First-principles data

## the aqueous cleavage of the Al-O bond of Al(OH)2(H2O)-OSi(OH)3 (a cluster model of a silicate of Al) by H2O2 (keeping its O-O bond), 3 further explicit waters, etchant at 1 mol/L, a path on which the metal first binds the new group
DLPNO-CCSD(T)/CBS//B3LYP-D4 plus ωB97M-V/SMD solvation results
remark: this method missed its lab check; includes the metal's uptake of water; the metal may hold too few waters; forms with a further bridge, which can be much lower, were left out
Gibbs energy ΔG at 25 °C of the third intermediate referenced to the separated reactants (uncleaved bond, new ligand other than water at the metal centre): 39.7 kJ/mol
fourth transition-state free energy with respect to infinitely separated reactants (aluminum–oxygen bond cleavage, 25 °C): 60.6 kJ/mol
relative Gibbs energy of the post-reaction complex (25 °C, separated reactants as zero): 29.3 kJ/mol